[r2SCAN] GaMgSr₂ (P4/mmm): g(EF) = 0.66 per eV per atom
[r2SCAN] Ni₃SrAs₂ (C2/m): g(EF) = 0.75 per eV per atom
[r2SCAN] Zr₂B (Cmcm): g(EF) = 0.69 per eV per atom
[r2SCAN] Al₂Ga₂ScSr (P3̄m1): g(EF) = 0.52 per eV per atom
[r2SCAN] ZnMg₂Ca₂ (C2/c): g(EF) = 0.67 per eV per atom
[r2SCAN] In₇Pt₂Sr (I4/mmm): g(EF) = 0.48 per eV per atom
[r2SCAN] Pt₂PdSc₃ (P4/mmm): g(EF) = 0.56 per eV per atom
[r2SCAN] CeCoPH (P4/nmm): g(EF) = 0.84 per eV per atom
[r2SCAN] TiRh2Sn2 (Pmmn): g(EF) = 0.39 per eV per atom
[r2SCAN] GaPdBa (P2₁3): g(EF) = 0.64 per eV per atom
[r2SCAN] PtPd₄Sr₂Ge₃ (P4̄m2): g(EF) = 0.57 per eV per atom
[r2SCAN] half-Heusler PdMgSb (F4̄3m): g(EF) = 0.40 per eV per atom
[r2SCAN+rVV10] Cr₂Mn₃Te₈ (P3̄m1): g(EF) = 0.39 per eV per atom
[r2SCAN] Ir₃FeSc₄ (I4/mmm): g(EF) = 0.24 per eV per atom
[r2SCAN] Al₃GaTi₁₂ (Pmmm): g(EF) = 0.99 per eV per atom
[r2SCAN] AlPtZr (P6̄2m): g(EF) = 0.65 per eV per atom